According to LAK on r²SCAN geometries, an In atom (bonded to 5 O; 3.21 Å from the defect) at interstitial H (charge -1; as H on metal; nearest metals Ga at 1.6 Å, In at 2.3 Å, Zn at 2.7 Å, Ga at 3.0 Å and Ga at 3.0 Å) in low-density non-crystalline InGaZnO4 (mass density 4.75 g/cm³) (remark: such values missed their lab check, which had only other elements; a learned potential made the glass; usually not the lowest form at this charge; includes a lasting rearrangement of the glass) has a quadrupole coupling constant C_Q of ¹¹⁵In of -136 MHz.